First-principles data

wurtzite ZnSe [P63mc], (10-10) surface, 7.0 Å film by PBE -> IP 5.72 eV; vs measured: ZnSe (phase not stated): ionisation energy = 6.82 eV (photothreshold)
SrAl2Si2 [P-3m1], (10-11) surface, 6.5 Å film by PBE (remark: doubtful: the gap is so narrow that the bands may be crossed or inverted) -> calculated band gap E_g 0.11 eV
Nb2Se3 [P2_1/m], (010) surface plane, 6.9 Å film by r2SCAN -> workfunction 4.96 eV
RuNiAl2 [P4/mmm], (110) surface, 4.2 Å film by PBE (remark: doubtful) -> near-Fermi-level density of states (DOS, window half-width ≈ 0.2 eV) 0.714 states/eV per atom
MgC2 [I4/mmm], (001) surface, 8.4 Å film by PBEsol -> E_vac − E_CBM 4.07 eV
TaW2 [Fmmm], (001) surface plane, 13.5 Å film by PBEsol -> average nearest-neighbor distance ⟨d_NN⟩ 2.712 angstrom, distance between the top and bottom atomic planes of the slab 11.17 angstrom, shortest interatomic distance 2.699 angstrom
antimony tritelluride [Immm] by PBEsol -> formation energy from the elements -0.01 eV per atom; vs measured: Sb2Te3 (rhombohedral, R-3m): formation enthalpy = -56.5 kJ/mol (298 K)
KTiSe2 [R3m] by PBEsol -> formation energy from the elements -1.20 eV per atom